Calculations on Al4W2La (#139) with r²SCAN yield a DOS near EF (about ±0.2 eV) of 0.487 states/eV per atom.
Calculations on Au2Nb (#71) with r²SCAN yield a DOS near EF (about ±0.2 eV) of 0.476 states/eV per atom, a ⟨vF⟩ of 4.335 10⁵ m/s, a direction-averaged ωp of 4.356 eV and a directionally averaged resistivity–mean free path product of 16.79 10⁻¹⁶ Ω m².
With SCAN+rVV10, we obtain for AuCd (R-3m) (on the lattice of AuAg) a DOS near EF (about ±0.2 eV) of 0.266 states/eV per atom and a ⟨vF⟩ of 12.67 10⁵ m/s.
Calculations on Sn2Co3Ge2 (#71) with LDA yield a DOS near EF (about ±0.2 eV) of 0.762 states/eV per atom, a spin polarization near the Fermi level of -16.37 % and a maximum local spin moment of 0.277 Bohr magnetons.